Formula, Symmetry, Method, Result
Rb₅Hf₂F₁₃, C2/m, r²SCAN, ⟨q_Bader⟩(Rb) 0.92 e; ⟨q_Bader⟩(Hf) 2.91 e; ⟨q_Bader⟩(F) -0.80 e
Ta₃WRu₂, P4/mmm, r²SCAN, ⟨q_Bader⟩(Ta) 1.06 e; ⟨q_Bader⟩(W) -0.75 e; ⟨q_Bader⟩(Ru) -1.21 e
Cu2Nb3S6, P3m1, r²SCAN+rVV10, ⟨q_Bader⟩(Cu) 0.45 e; ⟨q_Bader⟩(Nb) 1.58 e; ⟨q_Bader⟩(S) -0.94 e
Sr2AgZnF8, P-1, r²SCAN, ⟨q_Bader⟩(Ag) 1.25 e; ⟨q_Bader⟩(Sr) 1.73 e; ⟨q_Bader⟩(Zn) 1.50 e; ⟨q_Bader⟩(F) -0.78 e
KTbMo₂O₈, Pbcn, r²SCAN, ⟨q_Bader⟩(K) 0.90 e; ⟨q_Bader⟩(Tb) 2.29 e; ⟨q_Bader⟩(Mo) 2.75 e; ⟨q_Bader⟩(O) -1.09 e
Tl₂HgGeCl₆, P1̄, r²SCAN+rVV10, ⟨q_Bader⟩(Tl) 0.79 e; ⟨q_Bader⟩(Hg) 0.94 e; ⟨q_Bader⟩(Ge) 1.21 e; ⟨q_Bader⟩(Cl) -0.62 e
PuSb, P4/mmm, r²SCAN+rVV10, ⟨q_Bader⟩(Pu) 1.17 e; ⟨q_Bader⟩(Sb) -1.17 e
BaAlBi2, P4/nmm, r²SCAN+rVV10, ⟨q_Bader⟩(Ba) 1.32 e; ⟨q_Bader⟩(Al) 1.08 e; ⟨q_Bader⟩(Bi) -1.20 e